## AlPt3 (space group Pm-3m), Si atom occupying an Al lattice site (Si_Al), substituted fraction x = 1/8
HSE results
substitution energy: 1.3 eV

## ZnCd2BeS4 (space group R3m), (11-20) face, 3.8 Å thin film
HSE results
electron affinity: 3.2 eV

## cerium monosilicide (space group Pnma)
GGA-PBEsol results
density of states within about 0.2 eV of the Fermi level: 3.180 states/eV per atom
spin polarisation near the Fermi level: 45.41 %
largest spin moment on one atom: 0.429 μB

## SnCaGeP2 (space group R3m)
rev-vdW-DF2 results
remark: doubtful: the gap is so narrow that the bands may be crossed or inverted
calculated band gap: 0.1 eV

## NbS2H, Se substituting for S in a sheet, 1 in 18
r²SCAN results
substitution energy: 0.2 eV

## ScY4P5 (space group I4/m)
vdW-DF2 results
density of states within about 0.4 eV of the Fermi level: 0.104 states/eV per atom

## Ru3Cu2O8 (space group C2/m), (100) face, 14.1 Å thin film
r²SCAN results
work function: 5.4 eV

## Sn3TaS6Se2 (space group Pm)
rVV10 results
bulk modulus: 34 GPa

## ordered In0.5Ga0.5P0.75As0.25 (space group P3m1), (11-20) face, 6.0 Å thin film
r²SCAN+D3(BJ) results
calculated band gap: 1.3 eV

## CaHOF (space group Pmn2_1), (010) face, 11.1 Å thin film
HISS results
calculated band gap: 7.5 eV

## Al2NdGe2 (space group P-3m1)
GGA-PBEsol results
remark: doubtful
density of states within about 0.2 eV of the Fermi level: 1.444 states/eV per atom

## MnFePt2Ni12 (space group P4/mmm), neutral Ni vacancy (next to 2 Fe, 8 Ni and 2 Pt), 32-atom cell
GGA-PBEsol results
remark: doubtful: the average over energy may be far from the value at the Fermi level itself, and can even change the other way
spin polarisation near the Fermi level: -37.28 %

## cubic perovskite BaNbO3 (space group Pm-3m), Zr substituting for Nb, 25% Zr
LAK results
density of states within about 0.4 eV of the Fermi level: 0.260 states/eV per atom

## Cd6S4SeTe (space group R3), neutral S vacancy (site 1 of 2), 24-atom cell
r²SCAN results
mean outward shift of the defect site's first shell of neighbours: -0.032 Å
largest shift of a host atom: 0.719 Å

## Al3PdTa2 (space group P6_3/mmc), (10-10) face, 4.5 Å thin film
HSE results
remark: doubtful: it includes the strain energy of another functional's geometry
surface energy: 2.3 J/m2

## ordered Hg0.75Zn0.25S (space group P-43m), neutral Zn interstitial (Zn_i), vs. pure elements, 32 atoms/cell
PBEsol+D3(BJ) results
remark: doubtful: it includes the strain energy of another functional's geometry
formation energy: 0.6 eV

## InTi3S6 (space group R-3)
TM results
density of states within about 0.2 eV of the Fermi level: 0.420 states/eV per atom

## GaMoO4 (space group I4_1md)
HSE results
calculated band gap: 2.0 eV

## TaHf2Se6 (space group R-3)
r²SCAN+D3(BJ) results
volume: 24 Å³/atom

## GaIn2P3 (space group P2_1), Pb atom occupying an In lattice site (Pb_In) (site 2 of 2), substituted fraction x = 1/8
HSE results
remark: doubtful: it includes the strain energy of another functional's geometry
substitution energy: 1.9 eV

## Au5In (space group P4/mmm), Ni substituting for Au (next to 9 Au and 1 In), 1 in 20
GGA-PBEsol results
density of states within about 0.4 eV of the Fermi level: 0.394 states/eV per atom

## SnW4S10 (space group Cm), ultrathin sheet, layer number N = 1
r²SCAN+D3(BJ) results
mean distance to the nearest neighbour: 2.418 Å
height between the outermost atoms: 3.126 Å
lattice constant a: 3.237 Å
lattice constant b: 28.85 Å

## RbZn4P3 (space group R-3m), neutral O interstitial, 32-atom cell, from the pure elements
GAM results
remark: doubtful: it includes the strain energy of another functional's geometry
formation energy: -1.7 eV

## Sn4Ni2Pt (space group R-3m), (10-11) face, 10.7 Å thin film
HISS results
density of states within about 0.2 eV of the Fermi level: 0.376 states/eV per atom